When monoclinic Cu2ScAlO4 (C2/m) is calculated with SevenNet-l3i5 (machine-learned potential), the energy of formation is -2.18 eV per atom.
When cubic LiNiGa2 (Fm-3m) is calculated with LDA, the energy of formation is -0.45 eV per atom.
When orthorhombic InNa3S2 (Pmmm) is calculated with MACE-MPA-0 (machine-learned potential), the energy of formation is -0.63 eV per atom.
When tetragonal ScSiGeNbO8 (I-4m2) is calculated with r2SCAN, the energy of formation is -2.86 eV per atom.
We ran PBEsol on ScAlP2 (P3m1) and found that its energy of formation is -0.68 eV per atom.
When tetragonal ordered Cd0.5Zn0.5O (P-4m2) is calculated with PBE, the energy of formation is -1.17 eV per atom.
We ran PBEsol on tetragonal BaSrHf2O6 (P4/mmm) and found that its energy of formation is -3.58 eV per atom.
When tetragonal AlPO4 (I-4) is calculated with PBE, the energy of formation is -2.63 eV per atom. In the lab, AlPO4 (phase not stated) shows a formation enthalpy of -1733.8 kJ/mol (single crystal, 298 K).